{"compound": "α-quartz SiO2", "space_group": "P3221", "system": "Sn on Si's site next to Sn on Si's site", "method": "r²SCAN", "binding energy (positive if they attract) (Sn_Si(0) + Sn_Si(0) → Sn_Si–Sn_Si(0)) [eV]": -0.17}
{"compound": "beta-Ga2O3", "space_group": "C2/m, no. 12", "system": "carbon dopant on an oxygen site next to an aluminum dopant on a gallium site", "method": "HSE06", "binding energy (positive if they attract) (Al_Ga(0) + C_O(0) → Al_Ga–C_O(0)) [eV]": -0.51, "binding energy (positive if they attract) (Al_Ga(0) + C_O(-1) → Al_Ga–C_O(-1)) [eV]": -0.58, "binding energy (positive if they attract) (Al_Ga(0) + C_O(-2) → Al_Ga–C_O(-2)) [eV]": -0.54}
{"compound": "β-Si3N4", "system": "oxygen dopant on a nitrogen site next to a carbon dopant on a silicon site", "method": "r²SCAN", "remark": "C_Si–O_N(-7) can rearrange into a lower defect; the host may rearrange around C_Si–O_N(-7); C_Si–O_N(-7) may not be converged; some electrons of C_Si–O_N(-7) may be the host's own; C_Si(-4) can rearrange into a lower defect; some electrons of C_Si(-4) may be the host's own; C_Si(-4) may not be converged; the host may rearrange around O_N(-3); some electrons of O_N(-3) may be the host's own", "binding energy (positive if they attract) (C_Si(-4) + O_N(-3) → C_Si–O_N(-7)) [eV]": 0.61}
{"compound": "Al1 N1", "system": "nitrogen interstitial next to an interstitial hydrogen atom", "method": "HSE06", "binding energy (positive if they attract) (H_i(+1) + N_i(+1) → H_i–N_i(+2)) [eV]": -0.26, "binding energy (positive if they attract) (H_i(+1) + N_i(0) → H_i–N_i(+1)) [eV]": 1.54, "binding energy (positive if they attract) (H_i(+1) + N_i(-1) → H_i–N_i(0)) [eV]": 2.34, "binding energy (positive if they attract) (H_i(-1) + N_i(-1) → H_i–N_i(-2)) [eV]": -0.03}
{"compound": "2H-MoS2", "space_group": "P6_3/mmc, no. 194", "system": "interstitial hydrogen atom next to a rhenium dopant on a molybdenum site", "method": "HSE06", "remark": "the donor level of Re_Mo is probably too deep", "binding energy (positive if they attract) (Re_Mo(+1) + H_i(+1) → Re_Mo–H_i(+2)) [eV]": -0.51, "binding energy (positive if they attract) (Re_Mo(0) + H_i(0) → Re_Mo–H_i(0)) [eV]": 0.77}
{"compound": "diamond-cubic Ge", "space_group": "Fd-3m", "system": "N on Ge's site next to P on Ge's site", "method": "HSE06", "binding energy (positive if they attract) (N_Ge(-1) + P_Ge(+1) → N_Ge–P_Ge(0)) [eV]": 1.12}
{"compound": "In1 P1", "system": "sulfur dopant on a phosphorus site next to a beryllium dopant on an indium site", "method": "HSE06", "binding energy (positive if they attract) (Fermi level at the valence band's top) [eV]": 0.35, "binding energy (positive if they attract) (Fermi level at mid-gap) [eV]": 0.35, "binding energy (positive if they attract) (Fermi level at the conduction band's bottom) [eV]": 0.35, "binding energy (positive if they attract) (between neutral defects) [eV]": 1.71}
{"compound": "Ga1 P1", "system": "phosphorus monovacancy next to a silicon dopant on a gallium site", "method": "HSE06", "remark": "Si_Ga–v_P can rearrange into a lower defect; v_P can rearrange into a lower defect", "binding energy (positive if they attract) (Fermi level at the valence band's top) [eV]": -0.60, "binding energy (positive if they attract) (Fermi level at mid-gap) [eV]": 0.31, "binding energy (positive if they attract) (between neutral defects) [eV]": 1.62}
{"compound": "wurtzite BeO", "space_group": "P63mc", "system": "B on Be's site next to a vacancy of Be", "method": "HSE06", "binding energy (positive if they attract) (Fermi level at the valence band's top) [eV]": -0.28, "binding energy (positive if they attract) (Fermi level at mid-gap) [eV]": 1.64, "binding energy (positive if they attract) (between neutral defects) [eV]": 7.45}
{"compound": "hexagonal BN", "system": "boron monovacancy next to a magnesium dopant on a boron site", "method": "r²SCAN", "remark": "Mg_B–v_B(-3) may not be converged; Mg_B–v_B can rearrange into a lower defect; v_B can rearrange into a lower defect", "binding energy (positive if they attract) (Mg_B(-1) + v_B(-2) → Mg_B–v_B(-3)) [eV]": 0.83}
{"compound": "ordered Hf0.5Zr0.5O2", "space_group": "Pc, no. 7", "system": "hafnium monovacancy next to a tungsten dopant on a hafnium site, long-range-ordered alloy", "method": "HSE06", "remark": "some electrons of W_Hf–v_Hf(-7) may be the host's own; W_Hf–v_Hf(-7) may not be converged; W_Hf–v_Hf can rearrange into a lower defect; some electrons of W_Hf(-3) may be the host's own; v_Hf can rearrange into a lower defect; a level of W_Hf–v_Hf may be missing", "binding energy (positive if they attract) (W_Hf(-3) + v_Hf(-4) → W_Hf–v_Hf(-7)) [eV]": -1.04}
{"compound": "sinoite (Si2N2O)", "system": "aluminum dopant on a silicon site next to an aluminum dopant on a silicon site", "method": "HSE06", "binding energy (positive if they attract) (Fermi level at the valence band's top) [eV]": 0.19, "binding energy (positive if they attract) (Fermi level at mid-gap) [eV]": -0.89, "binding energy (positive if they attract) (Fermi level at the conduction band's bottom) [eV]": -0.89, "binding energy (positive if they attract) (between neutral defects) [eV]": 0.29}
{"compound": "Ga1 In1 O4 Zn1", "space_group": "P2/m, no. 10", "system": "lithium dopant on a zinc site next to a lithium dopant on a zinc site, long-range-ordered alloy", "method": "HSE06", "remark": "the host may rearrange around Li_Zn–Li_Zn(0)", "binding energy (positive if they attract) (between neutral defects) [eV]": 0.32}
{"compound": "hexagonal La2O3", "space_group": "P-3m1", "system": "vacancy of La next to a vacancy of O", "method": "HSE06", "remark": "v_La–v_O(-5) may not be converged", "binding energy (positive if they attract) (v_La(-3) + v_O(-2) → v_La–v_O(-5)) [eV]": -0.59}
{"compound": "C-type Y2O3", "system": "yttrium monovacancy next to a zirconium dopant on an yttrium site", "method": "r²SCAN", "remark": "the host may rearrange around Zr_Y–v_Y(+2); the host may rearrange around v_Y(+1)", "binding energy (positive if they attract) (Zr_Y(+1) + v_Y(+1) → Zr_Y–v_Y(+2)) [eV]": 0.05}
{"compound": "O1 Zn1", "system": "silicon dopant on a zinc site next to a lithium dopant on a zinc site", "method": "HSE06", "remark": "Li_Zn probably holds its hole too weakly here", "binding energy (positive if they attract) (Fermi level at mid-gap) [eV]": 1.10, "binding energy (positive if they attract) (Fermi level at the conduction band's bottom) [eV]": 1.10}
{"compound": "Ga1 N1", "system": "tin dopant on a gallium site next to a boron dopant on a gallium site", "method": "HSE06", "binding energy (positive if they attract) (Fermi level at the valence band's top) [eV]": 0.06, "binding energy (positive if they attract) (Fermi level at mid-gap) [eV]": 0.11, "binding energy (positive if they attract) (Fermi level at the conduction band's bottom) [eV]": 0.11, "binding energy (positive if they attract) (between neutral defects) [eV]": 0.11}
{"compound": "alpha-Al2O3", "system": "zirconium dopant on an aluminum site next to a germanium dopant on an aluminum site", "method": "r²SCAN", "remark": "some electrons of Ge_Al–Zr_Al(-4) may be the host's own; Ge_Al–Zr_Al(-4) may not be converged; the host may rearrange around Ge_Al–Zr_Al(-4); some electrons of Ge_Al(-3) may be the host's own", "binding energy (positive if they attract) (Ge_Al(-3) + Zr_Al(-1) → Ge_Al–Zr_Al(-4)) [eV]": 1.09}
{"compound": "baddeleyite (ZrO2)", "system": "titanium dopant on a zirconium site next to a lanthanum dopant on a zirconium site", "method": "PBE0", "binding energy (positive if they attract) (La_Zr(0) + Ti_Zr(0) → La_Zr–Ti_Zr(0)) [eV]": 0.65, "binding energy (positive if they attract) (La_Zr(-1) + Ti_Zr(0) → La_Zr–Ti_Zr(-1)) [eV]": 0.39, "binding energy (positive if they attract) (La_Zr(-1) + Ti_Zr(-1) → La_Zr–Ti_Zr(-2)) [eV]": 0.01}
{"compound": "fluorite CaF2", "system": "yttrium dopant on a calcium site next to a sodium dopant on a calcium site", "method": "HSE06", "binding energy (positive if they attract) (Fermi level at the host's own trapped hole's level) [eV]": -0.08, "binding energy (positive if they attract) (Fermi level at mid-gap) [eV]": 0.56, "binding energy (positive if they attract) (between neutral defects) [eV]": 8.24}
{"compound": "Hf1 O4 Si1", "space_group": "I4_1/amd, no. 141", "system": "oxygen monovacancy next to a boron dopant on a silicon site", "method": "r²SCAN", "binding energy (positive if they attract) (B_Si(0) + v_O(+2) → B_Si–v_O(+2)) [eV]": 2.13, "binding energy (positive if they attract) (B_Si(-1) + v_O(+2) → B_Si–v_O(+1)) [eV]": 3.02, "binding energy (positive if they attract) (B_Si(-1) + v_O(+1) → B_Si–v_O(0)) [eV]": 1.69, "binding energy (positive if they attract) (B_Si(-1) + v_O(0) → B_Si–v_O(-1)) [eV]": -0.76}
{"compound": "argutite (GeO2)", "system": "aluminum dopant on a germanium site next to an aluminum dopant on a germanium site", "method": "PBE0", "binding energy (positive if they attract) (Al_Ge(0) + Al_Ge(0) → Al_Ge–Al_Ge(0)) [eV]": 0.26, "binding energy (positive if they attract) (Al_Ge(-1) + Al_Ge(0) → Al_Ge–Al_Ge(-1)) [eV]": 0.25, "binding energy (positive if they attract) (Al_Ge(-1) + Al_Ge(-1) → Al_Ge–Al_Ge(-2)) [eV]": -0.37}
{"compound": "4H-SiC", "space_group": "P63mc", "system": "O on C's site next to a vacancy of Si", "method": "HSE06", "remark": "v_Si(-4) may not be converged; v_Si can rearrange into a lower defect", "binding energy (positive if they attract) (Fermi level at the conduction band's bottom) [eV]": 4.58}
{"compound": "monoclinic HfO2", "space_group": "P21/c", "system": "Sc on Hf's site next to Y on Hf's site", "method": "HSE06", "remark": "the host may rearrange around Sc_Hf–Y_Hf(+2); the host may rearrange around Sc_Hf(+1); the host may rearrange around Y_Hf(+1)", "binding energy (positive if they attract) (Sc_Hf(+1) + Y_Hf(+1) → Sc_Hf–Y_Hf(+2)) [eV]": 1.17}